First-principles data

Ag1 F4 Tl1 (space group C2/c) / GW (G0W0 from HSE06) / calculated band gap: 2.8 eV
At2 Cd1 (space group P42/nmc) / r²SCAN+rVV10 / calculated band gap: 1.6 eV